First-principles data

| Compound | Symmetry | System | Theory | Result |
|---|---|---|---|---|
| orthorhombic NiRh2 | No. 59 | (010) slab, 9.2 Å thick film | r²SCAN | DOS near EF (about ±0.2 eV) 1.441 states/eV per atom; spin polarisation near the Fermi level -15.21 %; highest spin magnetic moment among all atomic sites 0.965 μ_B |
| tetragonal U2SbN2 | No. 139 | (100) slab, 3.8 Å thick film | PBEsol+D3(BJ)-ATM | DOS near EF (about ±0.2 eV) 1.542 states/eV per atom; spin polarisation near the Fermi level 86.97 %; highest spin magnetic moment among all atomic sites 1.057 μ_B |
| NiCaPN | - | (100) slab, ≈7-Å-thick layer with the outermost Ca substituted by Pb, indices in the ordered crystal's lattice basis | SCAN+rVV10 | DOS near EF (about ±0.2 eV) 0.407 states/eV per atom |
| orthorhombic Pt3Mo | No. 47 | (110) slab, 6.8 Å thick film | MS-B86bl | DOS near EF (about ±0.2 eV) 0.868 states/eV per atom |